Calculated properties

ωB97X-D3(BJ) predicts that gaseous InH2(NMe3)⁻ (singlet, anion of: dihydrido(trimethylamine)indium) has a zero-point vibrational energy of 3.572 eV.

RPBE//rev-vdW-DF2 predicts that the reaction SiH4* + F* → SiH3* + HF* on Mo(110) precovered with 7.1 F per nm² (1.12 nm² cell) (remark: the layer rearranges into a higher form than its reference, and a lower one may exist; an adsorbed state may be short-lived; it may split as it lands; only an estimate, as no saddle converged) has an E$_{act}$ vs. separately adsorbed reactants of 1.28 eV.

r2SCAN+rVV10 predicts that a parallel bilayer of MoS2 with its upper layer shifted 1/6 of the cell's long diagonal from AbA AbA stacking (under a vertical pressure of 0.5 GPa, sites lettered from the bottom, anions in capitals, AbA BcB is at 1/3) (remark: not checked against measurements) has a H − H(AbA BcB) of 52.57 meV per unit cell, a van der Waals gap (distance between facing atomic planes) of 3.387 Å and an electrostatic potential offset between vacuum plateaus (top minus bottom) of -10.5 mV.

HSE06 on r2SCAN geometries predicts that an O atom (neighbours Ga at 1.87 Å (which has 4 O), Ga at 1.91 Å (3 O), In at 2.12 Å (5 O); 3.0 Å from the defect) at an O vacancy (charge 0; the missing O was bonded to 1 In, 1 Ga and 1 Zn; nearest metals Ga at 1.5 Å, Zn at 1.7 Å, In at 2.1 Å, Ga at 2.8 Å and Ga at 3.3 Å) in amorphous InGaZnO4 of low density (5.53 g/cm³) (remark: such values missed their lab check; a learned potential made the glass) has a C_Q (e²qQ/h) of ¹⁷O of 6.45 MHz and a η (EFG) of 0.11.

r2SCAN+rVV10 predicts that the etch step (*Ge)2GeCl2 + Cl2(g) → (*Ge)GeCl3 + *GeCl (Cl2 breaking the Ge-Ge back bond; once the site has reacted with 1 Cl2) on Si$_{0.5}$Ge$_{0.5}$(100)-(2×1) slab with every dimer atom bonded to a single Cl (at a site where one Ge atom starts bonded to Cl at 2.14, Cl at 2.25, Ge at 2.43, Ge at 2.53 Å, 1.22 nm² cell) (remark: includes the strain of a crowded layer; one random arrangement of the alloy) has a zero-point vibrational energy correction to the barrier from the adsorbed state of 0.00 eV, a ZPE correction to E$_{TS}$ (referenced to separated reactants) of 0.01 eV, a zero-point correction to the adsorption energy before reaction of 0.01 eV and a ΔZPE of reaction (separated reactants → product) of 0.04 eV.

r2SCAN gives an O atom (bonded to 2 Hf at 1.91 to 1.94 Å with an angle of 134°; 3.2 Å into the monoclinic HfO2(001) from the electrode's outer plane) in a stack of TaN(001)/m-HfO$_2$(001)/TaN(001) stack (remark: one small model of the interface; the stack has a lower, rebuilt form) an O Bader charge (ground state) of -1.27 e and a number of electrons gained by the core-ionized atom in bands within ~1 eV of E$_F$ of 0.00.

RPBE + a wind-force scattering model predicts that the exchange of a solute Ga atom with a neighboring Rh vacancy in rhodium (Rh) (Fm$\bar{3}$m, #225) (jump distance 2.69 Å, fractional displacement (0, 0.5, 0.5)) (remark: the same calculation in r2SCAN missed its lab check; its sign is often wrong in transition metals) has an electron-wind coefficient K = Z*$_{wind}$ ρ for current along the jump (negative for a push along the electron flow) of 48 μΩ·cm.

PBEsol at r2SCAN's lattice predicts that a vacancy of O next to interstitial H in β-Ga2O3 (C2/m) (charge +1, at a 3-fold site of O, Cs symmetry, local vibrational mode: the only one, mainly a stretch of Ga-H) (remark: the H fills the vacancy) has a harmonic frequency ω of 1581 1/cm.